Computed values

* PaOBr3 (C2/m): r2SCAN+rVV10 vibrational contribution to the free energy at 50 K 29 meV per atom, vibrational contribution to the free energy at 100 K 22 meV per atom, vibrational contribution to the free energy at 200 K -5 meV per atom, vibrational contribution to the free energy at 298 K -42 meV per atom, vibrational contribution to the free energy at 600 K -199 meV per atom, vibrational contribution to the free energy at 1000 K -466 meV per atom
* Y3AuO6 (P-1, triclinic): DFT (r2SCAN) vibrational contribution to the free energy at 50 K 60 meV per atom, vibrational contribution to the free energy at 100 K 59 meV per atom, vibrational contribution to the free energy at 200 K 49 meV per atom, vibrational contribution to the free energy at 298 K 31 meV per atom, vibrational contribution to the free energy at 600 K -60 meV per atom, vibrational contribution to the free energy at 1000 K -237 meV per atom
* CrPTeS3 (C2/m, monoclinic): r2SCAN+rVV10 vibrational contribution to the free energy at 50 K 45 meV per atom, vibrational contribution to the free energy at 100 K 42 meV per atom, vibrational contribution to the free energy at 200 K 26 meV per atom, vibrational contribution to the free energy at 298 K 1 meV per atom, vibrational contribution to the free energy at 600 K -115 meV per atom, vibrational contribution to the free energy at 1000 K -327 meV per atom
* MgZn2O3 (Imm2, orthorhombic): DFT (r2SCAN) vibrational contribution to the free energy at 50 K 65 meV per atom, vibrational contribution to the free energy at 100 K 63 meV per atom, vibrational contribution to the free energy at 200 K 54 meV per atom, vibrational contribution to the free energy at 298 K 38 meV per atom, vibrational contribution to the free energy at 600 K -49 meV per atom, vibrational contribution to the free energy at 1000 K -220 meV per atom
* Ba2Co(SeO3)2Cl2 (Pnnm, orthorhombic): r2SCAN+U vibrational contribution to the free energy at 50 K 52 meV per atom, vibrational contribution to the free energy at 100 K 49 meV per atom, vibrational contribution to the free energy at 200 K 33 meV per atom, vibrational contribution to the free energy at 298 K 8 meV per atom, vibrational contribution to the free energy at 600 K -106 meV per atom, vibrational contribution to the free energy at 1000 K -314 meV per atom
* MgCoF4 (I41md, tetragonal): r2SCAN+U vibrational contribution to the free energy at 50 K 55 meV per atom, vibrational contribution to the free energy at 100 K 54 meV per atom, vibrational contribution to the free energy at 200 K 44 meV per atom, vibrational contribution to the free energy at 298 K 27 meV per atom, vibrational contribution to the free energy at 600 K -66 meV per atom, vibrational contribution to the free energy at 1000 K -247 meV per atom
* orthorhombic perovskite strontium stannate (Pnma, orthorhombic): DFT (r2SCAN) vibrational contribution to the free energy at 50 K 58 meV per atom, vibrational contribution to the free energy at 100 K 56 meV per atom, vibrational contribution to the free energy at 200 K 45 meV per atom, vibrational contribution to the free energy at 298 K 26 meV per atom, vibrational contribution to the free energy at 600 K -71 meV per atom, vibrational contribution to the free energy at 1000 K -255 meV per atom
* Ca6SnO8 (Fm-3m, cubic): DFT (r2SCAN) vibrational contribution to the free energy at 50 K 58 meV per atom, vibrational contribution to the free energy at 100 K 57 meV per atom, vibrational contribution to the free energy at 200 K 49 meV per atom, vibrational contribution to the free energy at 298 K 32 meV per atom, vibrational contribution to the free energy at 600 K -56 meV per atom, vibrational contribution to the free energy at 1000 K -229 meV per atom
* BeP2O6 (beryllium metaphosphate) (P21/c, monoclinic): DFT (r2SCAN) vibrational contribution to the free energy at 50 K 109 meV per atom, vibrational contribution to the free energy at 100 K 108 meV per atom, vibrational contribution to the free energy at 200 K 102 meV per atom, vibrational contribution to the free energy at 298 K 91 meV per atom, vibrational contribution to the free energy at 600 K 30 meV per atom, vibrational contribution to the free energy at 1000 K -100 meV per atom
* perovskite yttrium scandate: DFT (r2SCAN) vibrational contribution to the free energy at 50 K 63 meV per atom, vibrational contribution to the free energy at 100 K 62 meV per atom, vibrational contribution to the free energy at 200 K 53 meV per atom, vibrational contribution to the free energy at 298 K 37 meV per atom, vibrational contribution to the free energy at 600 K -48 meV per atom, vibrational contribution to the free energy at 1000 K -218 meV per atom
* CrWO3 (P21/c, monoclinic): r2SCAN+U vibrational contribution to the free energy at 50 K 67 meV per atom, vibrational contribution to the free energy at 100 K 66 meV per atom, vibrational contribution to the free energy at 200 K 58 meV per atom, vibrational contribution to the free energy at 298 K 42 meV per atom, vibrational contribution to the free energy at 600 K -41 meV per atom, vibrational contribution to the free energy at 1000 K -207 meV per atom
* chalcopyrite zinc tin arsenide: r2SCAN+rVV10 vibrational contribution to the free energy at 50 K 29 meV per atom, vibrational contribution to the free energy at 100 K 24 meV per atom, vibrational contribution to the free energy at 200 K 3 meV per atom, vibrational contribution to the free energy at 298 K -29 meV per atom, vibrational contribution to the free energy at 600 K -171 meV per atom, vibrational contribution to the free energy at 1000 K -418 meV per atom
* Ba2CrNbO6 (P63/mmc, hexagonal): r2SCAN+U vibrational contribution to the free energy at 50 K 60 meV per atom, vibrational contribution to the free energy at 100 K 58 meV per atom, vibrational contribution to the free energy at 200 K 47 meV per atom, vibrational contribution to the free energy at 298 K 29 meV per atom, vibrational contribution to the free energy at 600 K -65 meV per atom, vibrational contribution to the free energy at 1000 K -246 meV per atom
* Zr2Te (Pnma): DFT (r2SCAN) vibrational contribution to the free energy at 50 K 27 meV per atom, vibrational contribution to the free energy at 100 K 23 meV per atom, vibrational contribution to the free energy at 200 K 2 meV per atom, vibrational contribution to the free energy at 298 K -29 meV per atom, vibrational contribution to the free energy at 600 K -170 meV per atom, vibrational contribution to the free energy at 1000 K -417 meV per atom
* BeP2 (beryllium diphosphide) (P41212, tetragonal): DFT (r2SCAN) vibrational contribution to the free energy at 50 K 73 meV per atom, vibrational contribution to the free energy at 100 K 72 meV per atom, vibrational contribution to the free energy at 200 K 66 meV per atom, vibrational contribution to the free energy at 298 K 53 meV per atom, vibrational contribution to the free energy at 600 K -21 meV per atom, vibrational contribution to the free energy at 1000 K -174 meV per atom
* ordered Hg0.5Cd0.5Te (P3m1, trigonal): r2SCAN+rVV10 vibrational contribution to the free energy at 50 K 14 meV per atom, vibrational contribution to the free energy at 100 K 4 meV per atom, vibrational contribution to the free energy at 200 K -32 meV per atom, vibrational contribution to the free energy at 298 K -79 meV per atom, vibrational contribution to the free energy at 600 K -269 meV per atom, vibrational contribution to the free energy at 1000 K -581 meV per atom
* BiSb3Te6 (Cm, monoclinic): r2SCAN+rVV10 vibrational contribution to the free energy at 50 K 14 meV per atom, vibrational contribution to the free energy at 100 K 5 meV per atom, vibrational contribution to the free energy at 200 K -28 meV per atom, vibrational contribution to the free energy at 298 K -74 meV per atom, vibrational contribution to the free energy at 600 K -258 meV per atom, vibrational contribution to the free energy at 1000 K -563 meV per atom
* La3AgSnSe7 (P63, hexagonal): r2SCAN+rVV10 vibrational contribution to the free energy at 50 K 22 meV per atom, vibrational contribution to the free energy at 100 K 16 meV per atom, vibrational contribution to the free energy at 200 K -9 meV per atom, vibrational contribution to the free energy at 298 K -46 meV per atom, vibrational contribution to the free energy at 600 K -204 meV per atom, vibrational contribution to the free energy at 1000 K -472 meV per atom
* MgV2O2F8 (C2/m): r2SCAN+rVV10 vibrational contribution to the free energy at 50 K 66 meV per atom, vibrational contribution to the free energy at 100 K 64 meV per atom, vibrational contribution to the free energy at 200 K 53 meV per atom, vibrational contribution to the free energy at 298 K 34 meV per atom, vibrational contribution to the free energy at 600 K -59 meV per atom, vibrational contribution to the free energy at 1000 K -238 meV per atom
* SrTeO4 (Pbcn): DFT (r2SCAN) vibrational contribution to the free energy at 50 K 67 meV per atom, vibrational contribution to the free energy at 100 K 65 meV per atom, vibrational contribution to the free energy at 200 K 54 meV per atom, vibrational contribution to the free energy at 298 K 36 meV per atom, vibrational contribution to the free energy at 600 K -55 meV per atom, vibrational contribution to the free energy at 1000 K -230 meV per atom
* CrTeSe4 (P2/m, monoclinic): r2SCAN+rVV10 vibrational contribution to the free energy at 50 K 27 meV per atom, vibrational contribution to the free energy at 100 K 22 meV per atom, vibrational contribution to the free energy at 200 K 1 meV per atom, vibrational contribution to the free energy at 298 K -32 meV per atom, vibrational contribution to the free energy at 600 K -175 meV per atom, vibrational contribution to the free energy at 1000 K -424 meV per atom
* AgRuF6 (P-31c, trigonal): DFT (r2SCAN) vibrational contribution to the free energy at 50 K 50 meV per atom, vibrational contribution to the free energy at 100 K 45 meV per atom, vibrational contribution to the free energy at 200 K 27 meV per atom, vibrational contribution to the free energy at 298 K 1 meV per atom, vibrational contribution to the free energy at 600 K -119 meV per atom, vibrational contribution to the free energy at 1000 K -335 meV per atom
* CrThS3 (Pnma, orthorhombic): DFT (r2SCAN) vibrational contribution to the free energy at 50 K 36 meV per atom, vibrational contribution to the free energy at 100 K 32 meV per atom, vibrational contribution to the free energy at 200 K 15 meV per atom, vibrational contribution to the free energy at 298 K -12 meV per atom, vibrational contribution to the free energy at 600 K -139 meV per atom, vibrational contribution to the free energy at 1000 K -365 meV per atom
* TeO2 (tellurium dioxide) (C2, monoclinic): DFT (r2SCAN) vibrational contribution to the free energy at 50 K 61 meV per atom, vibrational contribution to the free energy at 100 K 58 meV per atom, vibrational contribution to the free energy at 200 K 45 meV per atom, vibrational contribution to the free energy at 298 K 23 meV per atom, vibrational contribution to the free energy at 600 K -80 meV per atom, vibrational contribution to the free energy at 1000 K -271 meV per atom
* orthorhombic digallium triselenide: r2SCAN+rVV10 vibrational contribution to the free energy at 50 K 29 meV per atom, vibrational contribution to the free energy at 100 K 24 meV per atom, vibrational contribution to the free energy at 200 K 3 meV per atom, vibrational contribution to the free energy at 298 K -29 meV per atom, vibrational contribution to the free energy at 600 K -171 meV per atom, vibrational contribution to the free energy at 1000 K -418 meV per atom
* AgGaSeS (Cc, monoclinic): DFT (r2SCAN) vibrational contribution to the free energy at 50 K 29 meV per atom, vibrational contribution to the free energy at 100 K 24 meV per atom, vibrational contribution to the free energy at 200 K 0.0 meV per atom, vibrational contribution to the free energy at 298 K -34 meV per atom, vibrational contribution to the free energy at 600 K -181 meV per atom, vibrational contribution to the free energy at 1000 K -435 meV per atom
* tetragonal yttrium pyrogermanate: DFT (r2SCAN) vibrational contribution to the free energy at 50 K 70 meV per atom, vibrational contribution to the free energy at 100 K 69 meV per atom, vibrational contribution to the free energy at 200 K 60 meV per atom, vibrational contribution to the free energy at 298 K 44 meV per atom, vibrational contribution to the free energy at 600 K -41 meV per atom, vibrational contribution to the free energy at 1000 K -208 meV per atom
* Cu3(OH)2F4 (P21/c, monoclinic): DFT (r2SCAN) vibrational contribution to the free energy at 50 K 103 meV per atom, vibrational contribution to the free energy at 100 K 101 meV per atom, vibrational contribution to the free energy at 200 K 91 meV per atom, vibrational contribution to the free energy at 298 K 74 meV per atom, vibrational contribution to the free energy at 600 K -10 meV per atom, vibrational contribution to the free energy at 1000 K -174 meV per atom
* DyCr4Al8 (I4/mmm, tetragonal): DFT (r2SCAN) vibrational contribution to the free energy at 50 K 44 meV per atom, vibrational contribution to the free energy at 100 K 42 meV per atom, vibrational contribution to the free energy at 200 K 30 meV per atom, vibrational contribution to the free energy at 298 K 9 meV per atom, vibrational contribution to the free energy at 600 K -97 meV per atom, vibrational contribution to the free energy at 1000 K -297 meV per atom
* BaCaAgBi (F-43m, cubic): r2SCAN+rVV10 vibrational contribution to the free energy at 50 K 12 meV per atom, vibrational contribution to the free energy at 100 K 2 meV per atom, vibrational contribution to the free energy at 200 K -34 meV per atom, vibrational contribution to the free energy at 298 K -82 meV per atom, vibrational contribution to the free energy at 600 K -274 meV per atom, vibrational contribution to the free energy at 1000 K -589 meV per atom
* beta′-AgZn (Pm-3m, cubic): DFT (r2SCAN) vibrational contribution to the free energy at 50 K 20 meV per atom, vibrational contribution to the free energy at 100 K 13 meV per atom, vibrational contribution to the free energy at 200 K -15 meV per atom, vibrational contribution to the free energy at 298 K -55 meV per atom, vibrational contribution to the free energy at 600 K -220 meV per atom, vibrational contribution to the free energy at 1000 K -499 meV per atom
* Li2CaGeO4 (I-42m): DFT (r2SCAN) vibrational contribution to the free energy at 50 K 73 meV per atom, vibrational contribution to the free energy at 100 K 72 meV per atom, vibrational contribution to the free energy at 200 K 65 meV per atom, vibrational contribution to the free energy at 298 K 52 meV per atom, vibrational contribution to the free energy at 600 K -25 meV per atom, vibrational contribution to the free energy at 1000 K -182 meV per atom